Computed values

crystal & space group & system & experiment & method & remark & result \\
\hline
pyrite-type PdAs₂(001) slab & - & 6.1 Å slab & - & PBE & - & E_vac − E_VBM 4.8 eV \\
ordered Bi₂Se₀.₅Te₂.₅ & P2/m & two-dimensional crystal, 1-layer & - & HSE06 & - & E_vac − E_VBM 5.7 eV \\
Nb₂Ta₃TiC₃ & Cm & neutral carbon vacancy (next to 1 Nb and 5 Ta), 27 atoms per supercell, pure elements as reference & - & PBEsol & - & energy of formation 2.9 eV \\
CsCl-type LiPd & Pm-3m & (110) surface, 8.3 Å film & - & PBE & - & electronic DOS in a window of about ±0.2 eV centered on the Fermi energy 0.395 states/eV per atom \\
Cu3TeS3Cl & R3m & neutral Cl vacancy, 32-atom cell, from the pure elements & - & r2SCAN & - & energy of formation 2.5 eV \\
Bi₂Sn₃ & P3̄m1 & - & - & PBEsol & doubtful & electronic DOS in a window of about ±0.2 eV centered on the Fermi energy 0.447 states/eV per atom \\
PbBrCl & - & sheet & - & PBEsol & - & conduction band minimum below the vacuum level 4.5 eV \\
SnGeO4 & - & (100) film, about 10 Å thick ({110} on the underlying tetragonal axes), with Se for the outermost O & - & revTPSS & doubtful & WF 4.9 eV \\
B2 NiGa & Pm-3m & Pb substituting for Ga, 1 in 16 & - & vdW-DF-cx & - & electronic DOS in a window of about ±0.4 eV centered on the Fermi energy 0.490 states/eV per atom \\
ordered PbS₀.₈Te₀.₂(110) slab & I4/m & 6.7 Å slab & - & HSE06@PBE & - & computed band gap E_g 1.3 eV \\
monoclinic HfO2 & P21/c & (001) surface, 7.8 Å film & HfO2 (phase not stated): electron affinity = 2.5 eV & TPSS & - & conduction band minimum below the vacuum level 2.7 eV \\
NiPtSi₂(010) slab & Pmc2₁ & 17.6 Å slab & - & r²SCAN+rVV10+SOC & - & electronic DOS in a window of about ±0.2 eV centered on the Fermi energy 0.412 states/eV per atom \\
anti-Th3P4-type La₄Sb₃ & - & - & - & PBEsol & - & electronic DOS in a window of about ±0.4 eV centered on the Fermi energy 0.906 states/eV per atom \\
ordered LiTa₀.₅Nb₀.₅O₃ & R3 & - & - & HSE06+D3(BJ)-ATM & - & computed largest energy gap near the Fermi level 5.651 eV; computed energy gap between occupied and unoccupied states 5.651 eV \\
GaInCdO₄ & Imma & - & - & PBE & - & mean atomic volume 13 A^3/atom \\
CaLi₂ & Fd3̄m & - & - & PBEsol & - & electronic DOS in a window of about ±0.4 eV centered on the Fermi energy 0.778 states/eV per atom \\
AlMoTiC & P6̄m2 & neutral aluminum-on-molybdenum antisite defect, 32-atom simulation cell & - & PBE & - & electronic DOS in a window of about ±0.4 eV centered on the Fermi energy 0.460 states/eV per atom \\
SbInSeTe₂ & - & neutral tellurium vacancy (next to 3 Sb) in a sheet, 35-atom simulation cell & - & optB88-vdW & doubtful & E_vac − E_VBM 4.7 eV \\
TaHfCN & R3m & neutral nitrogen vacancy, 28-atom simulation cell & - & LDA & - & electronic DOS in a window of about ±0.4 eV centered on the Fermi energy 0.320 states/eV per atom \\
Al₄ScInN₆ & P3m1 & neutral scandium-on-aluminum antisite defect (site 3 of 4), 36 atoms per supercell, pure elements as reference & - & MACE-MPA-0 (machine-learned potential) & - & energy of formation -0.3 eV \\
Hg₂CdS₃ & P3m1 & - & - & LDA & doubtful: it includes the strain energy of another functional's geometry & enthalpy of formation -0.4 eV atom⁻¹ \\
PVO₄ & I4̄ & - & - & WC & - & computed band gap E_g 0.9 eV \\
NiBaS₂ & P4/nmm & - & - & PBEsol & - & enthalpy of formation -1.3 eV atom⁻¹ \\
Sn4S5Se3 & R3m & - & - & r2SCAN & - & unit-cell parameter a 7.494 angstrom; unit cell dimension c 18.53 angstrom; ρ_calc 4.821 g cm⁻³; average distance from each atom to its closest neighbor 2.614 angstrom; mean separation ⟨d⟩ between selenium and its 3 closest neighbors 2.706 angstrom \\
Mn₂Rb₃Cl₇ & I4/mmm & - & - & TPSS & - & computed largest energy gap near the Fermi level 1.587 eV; computed energy gap between occupied and unoccupied states 1.587 eV \\
ordered Ta₀.₅Nb₀.₅Ru & P4/mmm & - & - & r2SCAN & without LO-TO splitting & top zone-centre optical mode 209 1/cm \\
GaSb & P3m1 & neutral gallium vacancy, 36-atom simulation cell, Ga-rich chemical potentials & - & SCAN & doubtful: it includes the strain energy of another functional's geometry & energy of formation 2.4 eV \\
WAlN2 & P3m1 & (11-20) surface, 7.4 Å film & - & PBEsol & - & WF 3.7 eV \\
Al₂Ti₅C₃ & R3̄m & neutral oxygen interstitial defect, 40 atoms per supercell, pure elements as reference & - & LDA & - & energy of formation -4.4 eV \\
PtRh & R3̄m & - & - & PBE & - & electronic DOS in a window of about ±0.2 eV centered on the Fermi energy 1.783 states/eV per atom; mean magnitude of the group velocity on the Fermi surface 4.063 10⁵ m/s \\
lacunar spinel GaMo₄Se₈ & - & - & - & r2SCAN & - & net magnetization 0.1 μB/atom \\
AlGa₃N₃P(010) slab & Cm & 8.3 Å slab & - & PET-MAD-S 1.6 (machine-learned potential) & - & surface energy γ 0.9 J m-2 \\